First-principles data

Zn3Sb2 (trizinc diantimonide) (P4_2/nmc) by PBEsol -> mass per unit volume 6.064 g/cm3, mean nearest-neighbour distance 2.623 Å, lattice parameter a 8.964 Å, length of lattice vector c 11.98 Å, mean first-shell distance at the Sb site 2.682 Å; vs expt.: Zn3Sb2 (orthorhombic): density 6.33 g/cm³
Al6P5As (Cm) by optB88-vdW (remark: doubtful) -> electron effective mass 0.34 m_e
Al4VNbSc2Sb4 (C222), (010) biaxial strain, ε = +0.8% by PBEsol -> theoretical Eg 0.00 eV
wurtzite germanium carbide, starting prototype: wurtzite by PBEsol -> E − E(R3m) 3.15 meV per atom
Mn2Sr3Ba3N6 (P-6) by revPBE (remark: doubtful: it includes the strain energy of another functional's geometry) -> formation energy -0.83 eV/atom
Sc2CdO4 (I-4) by r2SCAN -> mass per unit volume 3.704 g/cm3, mean nearest-neighbour distance 2.018 Å, lattice parameter a 5.000 Å, length of lattice vector c 9.552 Å, average distance from the O site to its 3 nearest neighbors 2.063 Å
HfSi5N8 (Pm) by GFN1-xTB (tight binding) -> lowest q = 0 optical phonon frequency ν_opt (minus sign if imaginary) 51.51 cm^-1
Ti2NbHfO8 (Cm), (001) biaxial strain, ε = +1.5% by PBE -> E_strain 5.578 meV per atom, ⟨σ∥⟩ (tension positive) 4.347 GPa
GaS (P-6m2), +3% biaxial strain in the (0001) plane by PBE+D3(BJ) -> E_strain 14.59 meV per atom, ⟨σ∥⟩ (tension positive) 3.595 GPa
Pb2TaCGe2 (P3m1) by PET-OMAD-S (machine-learned potential) (remark: doubtful: it relaxed to a cell whose proportions differ from the given one's by over 8%) -> formation energy 0.97 eV/atom
SnSe2, sheet by PBE -> average in-plane Young's modulus of the sheet 53.98 N/m
Sr2HfTiO6 (P4/mmm) by PBEsol -> formation energy -3.36 eV/atom
Ti2SSe2Te (P3m1), (0001) biaxial strain, ε = -1.5% by rev-vdW-DF2 -> volume per atom 22.1 Å³/atom
W6RuPt (P4/mmm) by MACE-MPA-0 (machine-learned potential) -> volume per atom 15.6 Å³/atom
rock salt scandium nitride, (001) biaxial strain, ε = +4.5% by PBEsol -> lowest q = 0 optical phonon frequency ν_opt (minus sign if imaginary) 135.6 cm^-1
NiRuFe2 (R-3m) by SevenNet-0 (machine-learned potential) -> lowest q = 0 optical phonon frequency ν_opt (minus sign if imaginary) 32.28 cm^-1
SnZrSr2O6 (P4/m), (001) biaxial strain, ε = +2% by PBEsol -> (001) out-of-plane strain -1.133 %
NbW2Si6 (Fmmm) by PBE -> mass per unit volume 8.263 g/cm3, mean nearest-neighbour distance 2.640 Å, lattice parameter a 4.594 Å, b lattice parameter 7.984 Å, length of lattice vector c 13.79 Å, average distance from the Nb site to its 10 nearest neighbors 2.658 Å
IrCo2Ni (P4/mmm) by PBEsol (remark: not the ground state) -> electronic density of states near the Fermi level (within about 0.2 eV) 1.518 states/eV per atom, ⟨vF⟩ 2.622 10⁵ m/s, spin polarization near the Fermi level -30.91 %, maximum local spin moment 1.387 μB, orientationally averaged unscreened plasma frequency 5.968 eV, basal-plane Drude plasma energy ħω_p 6.381 eV
Pb2TiTaO6 (P4/mmm), at 12 GPa by PBEsol -> volume per atom 12.0 Å³/atom
NbWS4 (P-6m2), +2% uniaxial strain along [11-20], other dimensions held by PBE+D3(BJ) -> electronic density of states near the Fermi level (within about 0.2 eV) 0.434 states/eV per atom, E_strain 4.656 meV per atom, σ (uniaxial, tension positive) 4.078 GPa
VKO2S (P4mm) by PET-OMat-S (machine-learned potential) -> volume per atom 17.5 Å³/atom
Al2Ga3Co5 (R-3m) by MACE-MPA-0 (machine-learned potential) -> volume per atom 11.8 Å³/atom
Al6InSb7 (R3m) by PET-OMat-S (machine-learned potential) -> B0 46 GPa
Ru2CrLi (Fm-3m), (001) biaxial strain, ε∥ = +1%, ε⊥ = 0 by WC -> electronic density of states near the Fermi level (within about 0.2 eV) 0.833 states/eV per atom, ⟨vF⟩ 3.404 10⁵ m/s
NiKCsF6 (F-43m) by PBE -> electron effective mass 4.26 m_e
Cd4SSe2Te (P3m1), (0001) biaxial strain, ε = -2% by PET-OMAD-S (machine-learned potential) -> E_strain 5.533 meV per atom, ⟨σ∥⟩ (tension positive) -1.562 GPa
MoReS4, two-dimensional (2D) nanosheet, uniaxial strain εyy = +1.6%, y in-plane and ⊥ shortest lattice vector by PET-OMAD-S (machine-learned potential) -> E_strain 2.033 meV per atom, 2D uniaxial stress σ (positive in tension) 1.493 N/m
Ti2CN (Cm) by PBEsol -> volume per atom 9.6 Å³/atom
MnPSe3 (manganese phosphorus triselenide) (C2/m), cell parameters taken from MnPS3 by PBE -> magnetic moment per atom 0.87 μB per atom
YNbO4 (yttrium niobate) (P2/c), relaxed from the Pc structure by PBE (remark: doubtful: it includes the strain energy of another functional's geometry) -> formation energy -3.16 eV/atom
TiZrMn2O6 (R3) by mBJ -> maximum local spin moment 4.551 μB